{"formula": "monoclinic Ra2SrWO6", "sg": "C2/m, No. 12", "xc": "LAK", "theoretical smallest direct gap [eV]": 3.524}
{"formula": "ScZn2SbO6", "sg": "R3", "case": "+2.4% uniaxial strain along [0001]", "xc": "DFT-r2SCAN", "mean transverse strain [%]": -0.597}
{"formula": "monoclinic ordered Al0.5Ga1.5O3", "sg": "Cm, No. 8", "xc": "DFT-r2SCAN", "shear modulus (Hill average) [GPa]": 86.33, "Young's modulus (Hill average) [GPa]": 224.4, "highest zone-centre vibration of the computed cell [cm⁻¹]": 785.1, "energy of mixing from Ga2O3 and Al2O3 in the C2/m structure [meV/atom]": 12.40, "Poisson's ratio (Hill average)": 0.300, "longitudinal speed of sound in a polycrystal [km/s]": 7.521}
{"formula": "WMoSn", "sg": "I4/mmm", "case": "-1% biaxial strain in the (001) plane", "xc": "DFT-r2SCAN", "lowest optical phonon at the zone centre (negative if imaginary) [cm⁻¹]": 67.16}
{"formula": "tetragonal Y3Au2Zn", "sg": "P4/mmm, No. 123", "xc": "PET-MAD-S 1.6 (machine-learned potential)", "bulk modulus [GPa]": 76}
{"formula": "Ga3AlP2Sb2", "sg": "P3m1", "xc": "r2SCAN+SOC", "volume [Å³ per atom]": 24.4}
{"formula": "BaSrSi4", "sg": "Immm", "xc": "HISS", "density of states within about 0.2 eV of the Fermi level [states/eV per atom]": 0.419}
{"formula": "monoclinic AgBSe2", "sg": "C2/m, No. 12", "xc": "PET-MAD-S 1.6 (machine-learned potential)", "lowest optical phonon at the zone centre (negative if imaginary) [cm⁻¹]": 60.72}
{"formula": "TiPtCu4", "sg": "F-43m", "xc": "EAM (force field)", "lowest optical phonon at the zone centre (negative if imaginary) [cm⁻¹]": 51.52}
{"formula": "Heusler Co2MnSb", "case": "at 6 GPa", "xc": "DFT-r2SCAN", "net moment [μB per atom]": 1.50}
{"formula": "monoclinic La3YAl4S12", "sg": "Pm, No. 6", "xc": "MACE-MPA-0 (machine-learned potential)", "bulk modulus [GPa]": 77}
{"formula": "cubic ScNiAs", "sg": "F-43m, No. 216", "case": "-1% equibiaxial strain in (001)", "xc": "HLE17", "theoretical band gap [eV]": 0.29}
{"formula": "Sr2ZnO3", "sg": "Pnma", "xc": "PBE0", "theoretical smallest direct gap [eV]": 5.025}
{"formula": "Sc3AlN", "sg": "Pm-3m", "xc": "PET-OMAD-S (machine-learned potential)", "volume [Å³ per atom]": 16.7}
{"formula": "Au", "sg": "Fm-3m", "xc": "DFT-PBEsol", "density of states within about 0.2 eV of the Fermi level [states/eV per atom]": 0.284, "mean Fermi velocity [10⁵ m/s]": 13.37, "Drude plasma energy (mean over directions) [eV]": 8.923, "resistivity times mean free path, ρλ (mean over directions) [10⁻¹⁶ Ω m²]": 8.373, "measured": "plasma energy = 9.03 eV"}
{"formula": "ScTa2Fe3", "sg": "P4/mmm", "xc": "DFT-r2SCAN", "lattice constant a [Å]": 3.056, "lattice constant c [Å]": 9.354, "density [g/cm³]": 10.92, "mean distance to the nearest neighbour [Å]": 2.618, "mean distance from Ta to its 8 nearest neighbours [Å]": 2.615}
{"formula": "ZrMoSe4", "sg": "Pmmn", "xc": "DFT-r2SCAN", "density of states within about 0.4 eV of the Fermi level [states/eV per atom]": 0.536}
{"formula": "monoclinic Sc2SiGeO7", "sg": "Cm, No. 8", "case": "-2.25% equibiaxial strain in (001), other strain components zero", "xc": "r2SCAN+D3(BJ)-ATM", "mean electronic relative permittivity": 3.456, "long-wavelength refractive index (mean over directions)": 1.859}
{"formula": "Rb2HfCl2I4", "sg": "C2/m", "case": "+1% uniaxial strain along [100], other dimensions held", "xc": "DFT-HSE06", "theoretical smallest direct gap [eV]": 3.427}
{"formula": "triclinic In2AlGa3N6", "sg": "P1, No. 1", "xc": "DFT-PBEsol", "volume [Å³ per atom]": 12.4}
{"formula": "trigonal LuHfNbO6", "sg": "P-31c, No. 163", "xc": "SevenNet-0 (machine-learned potential)", "bulk modulus [GPa]": 148}
{"formula": "orthorhombic ordered Si0.5Ge0.5", "sg": "Amm2, No. 38", "xc": "PET-MAD-S 1.6 (machine-learned potential)", "volume [Å³ per atom]": 21.4}
{"formula": "monoclinic MgCdZnTeSe2", "sg": "Pm, No. 6", "xc": "DFT-PBEsol", "hole mass (harmonic mean over directions) [m_e]": 0.271, "shear modulus (Hill average) [GPa]": 16.60, "Young's modulus (Hill average) [GPa]": 44.72, "highest zone-centre vibration of the computed cell [cm⁻¹]": 302.1, "energy of mixing from MgCdZnTe3 and MgCdZnSe3 in the R3m structure [meV/atom]": 11.08, "Poisson's ratio (Hill average)": 0.347}
{"formula": "tetragonal Ir2PdAl3", "sg": "P4/mmm, No. 123", "xc": "DFT-r2SCAN", "resistivity at 300 K [μΩ cm]": 6.0}